the reaction HI* → H* + I* on Ni-terminated δ-Ni2Si(100) (axes b < a < c) precovered with 6.7 I per nm² (periodic surface cell of 1.05 square nanometres) was studied in harmonic transition-state theory on optB88-vdW//rev-vdW-DF2 (remark: the same calculation in rev-vdW-DF2 missed its lab check on clean surfaces' barriers; the barrier may be too high, as the path starts above the reactants' lowest state; the saddle is mainly another motion than the bond's breaking), where its log10 of the forward rate constant in s⁻¹ at 200 °C equals 9.1, its log10 of the forward rate constant in s⁻¹ at 300 °C equals 9.7, its log10 of the forward rate constant in s⁻¹ at 400 °C equals 10.2 and its log10 kb (s⁻¹ per site, unit coverages) at 300 °C equals 5.6.